Compound, Space group, Case, Theory, Remark, Result, experimental value
Pt9Mn2Mg, "P4/mmm, #123", -, SevenNet-l3i5 (machine-learned potential), -, volume 15.4 A^3/atom, -
GaAl4As2Sb3, I-4m2, -, hybrid DFT (HSE06), -, calculated bandgap 1.58 eV, -
tetragonal V5Si3, -, -, DFT-PBEsol, -, DOS within ~0.4 eV of E_F 0.762 states/eV per atom; Hill shear modulus 130.3 GPa; Young's modulus E in the Hill approximation 323.4 GPa; second-order elastic constant C11 428.9 GPa; second-order elastic constant C12 112.4 GPa; second-order elastic constant C13 105.1 GPa, "shear modulus = 101 GPa, Young's modulus = 257 GPa (D8m)"
Pd2Co3Pt2Ni, I-4m2, -0.75% biaxial strain in the (100) plane, hybrid DFT (HSE06), -, net spin moment 1.13 μB per atom, -
Y2H2BrI3, P-6m2, P3m1 order with 15% unlike pairs, GLLB-SC, -, directionally averaged hole effective mass (harmonic mean) 1.290 m₀, -
CaAl2Te4, I422, -, DFT (r2SCAN), -, calculated min. direct gap 1.851 eV, -
Li2Ta2Se3S, P3m1, -, hybrid DFT (HSE06), -, calculated bandgap 1.06 eV, -
Tl4HClBr2, "P2/m, #10", -, DFT (r2SCAN), -, ΔE_f -0.68 eV atom⁻¹, -
InRh6V, "P4/mmm, #123", -, MACE-MPA-0 (machine-learned potential), -, second-order elastic constant C44 119.1 GPa; ν_H 0.294; v_L (polycrystal) 5.713 km s⁻¹; v_t (polycrystal) 3.086 km s⁻¹; elastic-constant Debye temperature T_D 419.1 K, -
Mn3MgTe4, "P-43m, #215", -, DFT (LDA), not the ground state, net spin moment 1.87 μB per atom, -
Ag3Nb, "P4/nmm, #129", -, WC, -, optical reflectivity at a wavelength of 589 nm 67.34 %; RI at 589 nm 2.082; k at 589 nm 4.001; RI at 193 nm 0.978; k at 193 nm 1.657, -
MnAuCu, I4mm, -, DFT-PBEsol, -, lowest q = 0 optical phonon frequency ν_opt (minus sign if imaginary) 155.7 cm-1, -